Calculated properties

Formula & Symmetry & Case & Method & Remark & Surface energy γ [J m⁻²] & experimental value \\
\hline
NaRbS & P4/nmm, No. 129 & (100) surface, thickness t = 11.6 Å & PET-OMAD-S (machine-learned potential) & - & 0.39 & - \\
CaTi2WO8 & C2/m & (100) surface, 10.5 Å film & LDA+U & doubtful: it includes the strain energy of another functional's geometry & 0.84 & - \\
Al4CuTi2 & R3m, No. 160 & (11-20) surface, thickness t = 7.0 Å & DFT-r2SCAN & - & 1.39 & - \\
SnPbSTe & Cm, No. 8 & (010) surface, thickness t = 8.6 Å & DFT-HSE06 & - & 0.17 & - \\
ZrB12 & Fm-3m & (001) surface, 11.0 Å film & sX-LDA & doubtful: it includes the strain energy of another functional's geometry & 4.26 & - \\
BiAlCa2O6 & P2_1/c, No. 14 & (010) surface, thickness t = 8.4 Å & TM & doubtful: it includes the strain energy of another functional's geometry & 1.48 & - \\
NiZr4P & P4/mcc, No. 124 & (101) surface, thickness t = 8.1 Å & DFT-PBEsol & - & 1.91 & - \\
WAlO4 & Cmmm & (100) surface, 9.5 Å film & WC & doubtful: it includes the strain energy of another functional's geometry & 2.77 & - \\
Ni3Ti2Si4 & Cmce, No. 64 & (110) surface, thickness t = 9.4 Å & DFT-HSE06 & doubtful: it includes the strain energy of another functional's geometry & 2.01 & - \\
BiAs3 & R-3m, No. 166 & (0001) surface, thickness t = 11.0 Å & PET-OMAD-S (machine-learned potential) & - & 0.21 & - \\
Ca2MgSbBi & Cmc21 & (010) surface, 8.7 Å film & PET-OMat-S+D3(BJ) (machine-learned potential) & - & 0.72 & - \\
strontium metasilicate (SrSiO3) & Pna2_1, No. 33 & (010) surface, thickness t = 5.6 Å & MACE-MPA-0 (machine-learned potential) & - & 0.66 & - \\
YMg2Sr & P4/mmm, No. 123 & (110) surface, thickness t = 5.6 Å & r2SCAN+SOC & - & 0.71 & - \\
SnInY4C2 & P-6m2, No. 187 & (11-20) surface, thickness t = 8.9 Å & BEEF-vdW & doubtful: it includes the strain energy of another functional's geometry & 1.18 & - \\
TiPd4 & I4/m & (110) surface, 8.7 Å film & DFT-r2SCAN & - & 1.76 & - \\
AlZn2Cu5 & I4/mmm, No. 139 & (100) surface, thickness t = 9.3 Å & DFT-PBEsol & - & 1.63 & - \\
ZnSe & R3m & (11-20) surface, 4.0 Å film & MACE-MPA-0+D3(BJ) (machine-learned potential) & - & 0.46 & ZnSe (F-43m): surface energy 0.6 J/m² ((110) face, fracture energy, fracture experiments) \\
NiNbAs & Pnma, No. 62 & (100) surface, thickness t = 9.4 Å & DFT-PBEsol & - & 2.47 & - \\
InMg5 & R32, No. 155 & (10-10) surface, thickness t = 4.7 Å & DFT-r2SCAN & - & 0.79 & - \\
AlCuFe & P4/nmm, No. 129 & (100) surface, thickness t = 7.3 Å & DFT-r2SCAN & - & 2.01 & - \\
Cu2Ni3Co & Pmn2_1, No. 31 & (100) surface, thickness t = 4.9 Å & DFT-PBEsol & - & 2.48 & - \\
Ge3O4 & Pbam, No. 55 & (010) surface, thickness t = 8.4 Å & MACE-MPA-0 (machine-learned potential) & - & 0.26 & - \\
AuBaO2 & R-3m, No. 166 & (11-20) surface, thickness t = 6.3 Å & SevenNet-l3i5 (machine-learned potential) & - & 0.41 & - \\
Al2GaNi4Y & R-3m, No. 166 & (11-20) surface, thickness t = 8.0 Å & SevenNet-l3i5 (machine-learned potential) & - & 1.31 & - \\